Computed values

With PET-OMat-S (machine-learned potential), we obtain for Pt3NbTi2 (001) (space group Imma, no. 74) (11.8 Å slab) an E_surf of 2.19 J m-2. With PET-OMat-S (machine-learned potential), we obtain for the (100) surface of Rb2CuAuCl6 (space group I4/mmm) (14.0 Å film) an E_surf of 0.08 J m-2. With WC, we obtain for GaKPo2 (101) (space group I4/mcm, no. 140) (5.5 Å slab) (remark: doubtful: it includes the strain energy of another functional's geometry) an E_surf of 0.17 J m-2. With HSE06, we obtain for Sn2Au2Pd (001) (space group C2/c, no. 15) (13.1 Å slab) (remark: doubtful: it includes the strain energy of another functional's geometry) an E_surf of 0.81 J m-2. Calculations on Au2NpSi2 (100) (space group I4/mmm, no. 139) (4.2 Å slab) with r2SCAN (remark: doubtful: it includes the strain energy of another functional's geometry) yield an E_surf of 1.13 J m-2. Calculations on PtMoTi3 (001) (space group Cmcm, no. 63) (8.8 Å slab) with PET-MAD-S 1.6 (machine-learned potential) yield an E_surf of 2.37 J m-2. With LDA, we obtain for Ni3Te2Se4 (110) (space group C2/m, no. 12) (14.4 Å slab) (remark: doubtful: it includes the strain energy of another functional's geometry) an E_surf of 0.95 J m-2. Calculations on AuTi2 (001) (space group I4/mmm, no. 139) (11.1 Å slab) with HSE03 (remark: doubtful: it includes the strain energy of another functional's geometry) yield an E_surf of 3.13 J m-2. With HSE06, we obtain for ZrSc2N2 (11-20) (space group R-3m, no. 166) (11.2 Å slab) (remark: doubtful: it includes the strain energy of another functional's geometry) an E_surf of 2.13 J m-2. Calculations on the (110) surface of MoPt5Cu4 (space group P4/mmm) (5.8 Å film) with vdW-DF2 (remark: doubtful: it includes the strain energy of another functional's geometry) yield an E_surf of 1.32 J m-2. With HSE06, we obtain for CoZrHfSi2 (010) (space group C2/m, no. 12) (3.8 Å slab) (remark: doubtful: it includes the strain energy of another functional's geometry) an E_surf of 2.56 J m-2. With SCAN+rVV10, we obtain for PdMg3 (11-20) (space group P63/mmc, no. 194) (4.6 Å slab) (remark: doubtful: it includes the strain energy of another functional's geometry) an E_surf of 0.96 J m-2.